Computed values

At the GGA-PBEsol level, ordered SrGa<sub>1.5</sub>Al<sub>2.5</sub> [P2] shows a calculated bandgap energy of 0.00 eV.

At the r²SCAN level, rutile (titanium(IV) oxide) shows a calculated lowest direct bandgap of 2.232 eV. When it is measured, the smallest direct gap is 3.2 eV (rutile).

According to GGA-PBE, Mg<sub>4</sub>HfSiO<sub>8</sub> [F-43m] has a mean atomic volume of 10.9 Å^3/atom.

At the SevenNet-l3i5 (machine-learned potential) level, Hf3Mo2CrN6 [P3m1] (+2% uniaxial strain along [11-20]) (remark: not the ground state) shows a mean atomic volume of 10.9 Å^3/atom.